According to QSGW, trigonal Ni₃Ti₂ZrSi₃ [P3m1] ((0001) in-plane biaxial strain of +1.5%) has a theoretical Eg^dir of 1.369 eV. According to PBE0, Ag2ScGaSe4 [I-4] has a cell volume per atom of 27 Å³ per atom. At the PET-MAD-S 1.6 (machine-learned potential) level, NbIrSi [F-43m] shows a longitudinal acoustic velocity (polycrystalline average) of 5.510 km/s, an aggregate shear-wave velocity VS of 2.885 km/s and a Debye temperature from elastic constants of 370.4 K. At the PET-MAD-S 1.6+D3(BJ) (machine-learned potential) level, K2InH5 [P4/mmm] shows a K0 of 16 GPa.